Calculated properties

At the B2GP-PLYP-D3(BJ)//ωB97X-D3(BJ) level, the gas-phase dissociation RuHF → RuF + H (remark: not checked against measurements; a ground state's spin is unsure) shows a bond dissociation energy D_0 of 2.63 eV.

At the rev-vdW-DF2 level, the Al/Sc-terminated Al3Sc(111) surface with adsorbed Al(N(CH3)2)2Br shows a C-N bond length of the adsorbed species of 1.48 Å.

According to optB88-vdW//rev-vdW-DF2, CH3C(O)CHCHCHCH(ads) → CH3C(O)CHCHCHC(ads) + H(ads) on the Ru(0001) surface (remark: the same calculation in rev-vdW-DF2 missed its lab check) has an activation energy from the adsorbed reactant of 0.31 eV.

According to DFT (LDA), layered perovskite Sr2TiO4 (Ruddlesden-Popper) with 1 K in place of Sr and 1 Ta in place of Ti for every 4 formula units (lowest arrangement found, stress-free, space group Pmm2, the ideal Ruddlesden-Popper cell's axes a ≤ b, single domain at 0 K and fixed strain) (remark: the same calculation in r2SCAN+rVV10 missed its lab check) has a smallest eigenvalue of the static dielectric tensor of 16.5, an intermediate principal static dielectric constant of 87.8 and a static dielectric constant ε_s (largest principal component) of 92.1.

According to RPBE, O-vacancy defect near the interface of an amorphous HfO2 film on amorphous InGaZnO4 (6.7 Å into the amorphous InGaZnO4 from interface 2, total charge 0, reaction: the O vacancy + H2 → 2 H on its cations) (remark: one path at one site in one model; may include a change elsewhere in the stack; the reactants have a lower arrangement; not checked against measurements) has a forward reaction barrier of 0.64 eV.

According to r²SCAN+rVV10, the reaction Si-O + NH3 → Si-NH2 + H-O of one molecule with one Si-O bond in amorphous SiOCN network in which 11% of the atoms are hydrogen (simulation cell Si40O40N18C10H14) (at one 1.63 Å bond picked as typical, with the attacked Si bonded to 1 O, 2 N and 1 C, and the leaving O to 2 Si at an angle of 114° to the bond) (remark: this method missed its lab check on reaction energies; the glass is a bond-switching model) has a reaction energy relative to the gas-phase molecule and the pristine glass (negative = exothermic) of 1.70 eV.

According to r²SCAN + T-matrix and Boltzmann transport, Be_C in 3C-carborundum (charge +4, Be relaxed off the site, like an interstitial beside a vacancy, no free-carrier scattering, 1e20 defects/cm³) (remark: this method missed its lab check on dopants that give free carriers; the defect's scattering is probably a little low; may not be converged in the phonon mesh) has a κ_L (300 K, defect IFC perturbation only) of 229 W m-1 K-1.

According to scalar-relativistic ωB97M-V, a single gas-phase pair of neutral Cd and Pt atoms (lowest electronic state found, head-on collision, by centre-of-mass energy) (remark: not checked against measurements; lacks spin-orbit coupling, which matters here) has an internuclear separation at closest approach for E = 1 eV of 2.051 Å, an internuclear separation at closest approach for E = 3 eV of 1.940 Å, an internuclear separation at closest approach for E = 10 eV of 1.750 Å, an internuclear separation at closest approach for E = 30 eV of 1.525 Å and an internuclear separation at closest approach for E = 100 eV of 1.248 Å.

According to HISS, a near-interface Ga dangling bond with three N back-bonds at SiO2 on both polar faces of Al0.25Ga0.75N (0.6 Å into the Al0.25Ga0.75N from interface 1, the metal face, (0001), of Al0.25Ga0.75N against SiO2) (remark: one site in one model; shallow levels aren't counted) has a lowest-energy charge state with the Fermi level at the Al0.25Ga0.75N valence band edge of 1 e and an equilibrium charge state with E_F at the conduction band edge of Al0.25Ga0.75N of -1 e.

At the DFT-r2SCAN level, O_i in bixbyite indium sesquioxide [Ia-3] (charge 0) (remark: such values missed their lab check) shows an initial-state O 1s core-level binding energy shift relative to the pristine crystal for an atom 2.9 Å from the defect center (higher value of 2 inequivalent site types at that distance) of -0.02 eV, an initial-state O 1s core-level shift ΔE_B with respect to the perfect crystal for the atom at 3.1 Å from the defect centre of 0.21 eV, an initial-state O 1s core-level shift ΔE_B with respect to the perfect crystal for the atom at 3.6 Å from the defect centre of 0.03 eV, an initial-state O 1s core-level shift ΔE_B with respect to the perfect crystal for the atom at 4.1 Å from the defect centre of 0.21 eV and an initial-state O 1s core-level shift ΔE_B with respect to the perfect crystal for the atom at 5.3 Å from the defect centre of 0.16 eV.

At the DFT-r2SCAN level, F_i in titanium disilicide [Fddd] (most stable site without zero-point energy, F next to 1 Si and 2 Ti, host Si displaced off the lattice sites, F taken from HF with release of H2) (remark: not checked against measurements) shows a solution energy without ZPE correction of 2.66 eV.

At the RPBE-D3//r²SCAN+rVV10 level, adsorbed H2 on the Si0.5Ge0.5(100)-2×1 surface with singly Cl-terminated dimers (one Cl per dimer atom) (coverage 0.82 per nm², intact) (remark: not checked against measurements; one random arrangement of the alloy) shows an E_ads (negative for stable adsorption) of -0.06 eV.

At the HSE06 on r²SCAN geometries level, a Zn atom (bonded to 3 O; 3.66 Å from the defect) at interstitial H (charge -1; as H on metal; nearest metals In at 1.7 Å, Ga at 3.1 Å, Ga at 3.5 Å, Zn at 3.7 Å and Ga at 3.7 Å) in a-InGaZnO4 at a low density of 5.24 g/cm³ (remark: such values missed their lab check; a learned potential made the glass; usually not the lowest form at this charge) shows a C_Q (e²qQ/h) of ⁶⁷Zn of 48.8 MHz.

According to ωB97M-V//ωB97X-D3(BJ), the gas-phase dissociative electron attachment e⁻ + SiH2BrI → SiHBrI + H⁻ (remark: not checked against measurements) has a thermochemical threshold E_th(0 K) of 3.00 eV.

According to optB88-vdW//rev-vdW-DF2, adsorbed MoOCl4 on Si-terminated Mo3Si(110) (remark: the same calculation in rev-vdW-DF2 missed its lab check on binding energies) has a harmonic Gibbs free energy of adsorption at 10 Pa and 200 °C of -2.07 eV, a harmonic Gibbs free energy of adsorption at 10 Pa and 300 °C of -1.78 eV and a harmonic Gibbs free energy of adsorption at 10 Pa and 400 °C of -1.50 eV.

At the r²SCAN+rVV10 level, restructured amorphous SiO2 bearing OH groups, of which 0.7 per nm² have been replaced with fluorine (1.45 nm² cell) (remark: from a provisional projection; one patch of a glass that a learned potential made) shows an initial-state average ICOHP of the back bonds to O left unbroken, for surface Si that gains 1 added F neighbours of -8.80 eV and a post-modification mean ICOHP of surviving back bonds to O at surface Si bonded to 1 added F of -9.00 eV.

According to r²SCAN+SOC, Al3Os2 [I4/mmm] (remark: not checked against measurements) has an EPC constant λ of 0.270, a λ_tr along the a axis of 0.281, a λ_tr along the c axis of 0.285 and a logarithmically averaged phonon energy ħω_log of 19.8 meV.

At the DFT-r2SCAN level, a Ga atom (bonded to 4 O; 3.10 Å from the defect) at interstitial H (charge -1; as a hydroxyl; nearest metals Zn at 2.4 Å, Zn at 2.4 Å, Ga at 3.1 Å, In at 3.4 Å and Ga at 3.4 Å) in amorphous 1:1:4 indium-gallium-zinc oxide (remark: such values missed their lab check; a learned potential made the glass; metals trap two of the electrons, and in HSE06 such forms are almost never as stable as charge +1) shows a ⁷¹Ga NMR quadrupolar coupling parameter C_Q of 11.7 MHz and an EFG asymmetry parameter η of 0.54.

At the r²SCAN with HSE06 band edges level, Sb_Al in α-aluminium oxide (in the growth that favours it most, with chemical potentials relative to the elements of 0 eV for Sb and -4.66 eV for Al) (remark: an unsure finite-size correction; not checked against measurements) shows a formation energy (charge -4, Fermi level at VBM) of 34.32 eV.

At the HSE06 ΔSCF on r²SCAN+rVV10 geometries level, a Cl atom (bonded to Ga, and to Si of the surface; one of 2 alike) of intact adsorbed GaCl3 on adsorbate-free Si(100) with buckled Si-Si dimers in a p(2×2) arrangement (coverage 0.85 per nm²) (remark: its lab check passed, but had no case like this; partly dissociated, with a bond stretched by over 18%; at best metastable, as a reacted form is lower) shows a Cl 2p3/2 binding energy (referenced to the vacuum level of the adsorbate-free surface, calibrated to one measured line) of 204.23 eV.

According to RPBE on r²SCAN geometries, Ti_Cu in copper dialuminide [I4/mcm] (rich limits set by the pure elements or spontaneous vacancies, ignoring other compounds) (remark: not checked against measurements) has a Ti impurity formation energy in the Cu-rich limit, referenced to bulk Ti of 1.10 eV and a Ti impurity formation energy in the Al-rich limit, referenced to bulk Ti of 0.64 eV.

According to HSE06-D3(BJ)//r²SCAN+rVV10, WF6 adsorbed on a-Si3N4 with 4.3 NH2/nm² and 4.3 NH/nm² (1.16 nm² cell) (remark: not checked against measurements; one patch of a glass that a learned potential made; the adsorbed molecule has a nearly broken bond; the slab has a lower form) has an E_ads of the molecule (negative = bound) of -1.27 eV.

At the r²SCAN+rVV10 level, the reaction Y-O + H2O → Y-OH + H-O of one molecule with one Y-O bond in Y2Si2O7 (amorphous) (at one 2.37 Å bond picked as typical, with the attacked Y bonded to 7 O, and the leaving O to 1 Si and 2 Y at angles of 87° and 129° to the bond) (remark: not checked against measurements; a learned potential made the glass; other bonds change too; the search is unsure in glasses with a metal) shows an encounter complex energy relative to the infinitely separated molecule and glass of 0.78 eV.

At the r²SCAN+rVV10 level, the reaction Zr-O + H2O → Zr-OH + H-O of one molecule with one Zr-O bond in Zr2Al2O7 (amorphous) (at one 2.06 Å bond picked as typical, with the attacked Zr bonded to 8 O, and the leaving O to 3 Zr at angles of 111° and 121° to the bond) (remark: barely checked against measurements; a learned potential made the glass; other bonds change too; probably about 0.2 eV too low, to judge by coupled cluster on molecules; the search is unsure in glasses with a metal; the highest of 2 saddles; the attacked bond doesn't fully break; a higher saddle may lie on the way) shows an energy of the transition state with respect to the separated reactants (free molecule and glass) of 1.90 eV.

According to binary-encounter-Bethe (BEB) theory on Hartree-Fock orbitals with an ωB97M-V threshold, gaseous TiO(OH)2 (name: dihydroxooxotitanium) (remark: not checked against measurements; its ionization threshold is unsure; Hartree-Fock's electronic state may differ from DFT's) has an electron-impact TICS at 12 eV of 0.0641 Å², an electron-impact TICS at 15 eV of 0.657 Å², an electron-impact TICS at 20 eV of 2.27 Å², an electron-impact TICS at 30 eV of 4.77 Å², an electron-impact TICS at 50 eV of 7.11 Å² and an electron-impact TICS at 70 eV of 7.97 Å².

At the DFT-r2SCAN level, Ti migration by the vacancy mechanism in MoSi2 [I4/mmm] (on Mo's site, paired with a vacancy of Mo, rich limits set by the pure elements or spontaneous vacancies, ignoring other compounds) (remark: this method missed its lab check; may not be converged with the cell's size; a structure wasn't relaxed in its final electronic state; an upper bound; diffusion in real samples may be far faster) shows a Q with thermal equilibrium vacancies (Mo-rich limit) of 10.14 eV and a Q with thermal equilibrium vacancies (Si-rich limit) of 8.73 eV.

At the transition-state theory on RPBE with PBEsol's prefactor level, one Co adatom at the triangular-microfaceted B step of the Pt(111) surface (remark: the same calculation in r2SCAN+rVV10 missed its lab check on barriers; the prefactor is assumed, and may be tenfold off) shows a frequency per pathway of exchange descent at the step edge at 25 °C of 33000 s⁻¹, a frequency per pathway of exchange descent at the step edge at 100 °C of 1.3e+06 s⁻¹, a frequency per pathway of exchange descent at the step edge at 250 °C of 9e+07 s⁻¹ and a frequency per pathway of exchange descent at the step edge at 400 °C of 9.3e+08 s⁻¹.

According to HSE06 on r²SCAN+rVV10 geometries, a stack of 5 WSe2 monolayers arranged as AbA BaB AcA CbC BcB (sites lettered from the bottom, anions in capitals) (remark: not checked against measurements) has a calculated bandgap of 1.61 eV.

According to DFT-HSE06, Al on Ga's site next to interstitial O in beta-Ga2O3 [C2/m] (in its lowest form at each charge) (remark: not checked against measurements) has an algebraically smallest eigenvalue of P_ij, the elastic dipole tensor, in the -2 charge state with E_F at the valence-band edge (positive if the crystal expands) of -6.8 eV, a middle eigenvalue of the elastic dipole tensor, charge state -2, E_F at the valence band maximum (positive for lattice expansion) of 12.4 eV and a highest elastic dipole principal value for the defect with charge -2, Fermi level at the top of the valence band (expansion positive) of 20.0 eV.

According to transition-state theory on optB88-vdW//r²SCAN+rVV10, the reaction [C5H7O2]* + Ru(EtCp)2 → EtCp* + [C5H7O2]Ru(EtCp)* (Ru(EtCp)2 = bis(ethylcyclopentadienyl)ruthenium) at a full inhibitor layer of acetylacetone (enol) (bound by Hacac → C5H7O2* + ½ H2; 3.3 per nm²), less one molecule per cell, on bare Mo(110) surface (1.54 nm² cell, gas at 10 Pa) (remark: not checked against measurements; from a constrained structure, not a true saddle; the final products' energy is unknown; the reference layer relaxed to a lower form; with estimated vibrations) has a log10 of the site-normalised net rate (s⁻¹) at 150 °C, parallel reactions not considered of -47.8, a log10 of the site-normalised net rate (s⁻¹) at 250 °C, parallel reactions not considered of -39.0 and a log10 of the site-normalised net rate (s⁻¹) at 350 °C, parallel reactions not considered of -32.9.

According to DFT-HSE06, an N dangling bond (backed by three Ga) with S in place of the N near the interface of Al2O3 on GaN(0001) (1.3 Å into the GaN from interface 2, the N face, (000-1), of GaN against Al2O3) (remark: one site in one model; shallow levels aren't counted) has a sole stable charge state within the GaN band gap of 0.00 e.

According to HSE06 ΔSCF on r²SCAN geometries, Si_Zr–H_i in monoclinic zirconium oxide [P21/c] (charge -1, atom: Si with 1 H at 1.40 Å and 3 O at 1.63 to 1.66 Å, part of the defect) (remark: such values missed their lab check; the frozen core may make Si's shifts 10 to 20% too large) has a Si 2p binding energy minus that of silicon substituting for zirconium in charge state 0 of -1.63 eV.